RbK3Na4S4 (I4mm, No. 107) was studied in MS0, where its formation energy referenced to the P4/nmm phases of KNaS and RbNaS equals 1.452 meV per atom.